Simulation summary

Q: What does DFT (LDA) give for the (11$\bar{2}$0) face of CSi$_7$ [R3m] (slab thickness = 5.5 Å)?
A: The work function is 5.1 eV.

Q: What does DFT-PBE give for Hf$_3$VN$_4$ (hafnium vanadium nitride) [Cmmm] (remark: doubtful: it includes the strain energy of another functional's geometry)?
A: The formation energy is -1.5 eV per atom.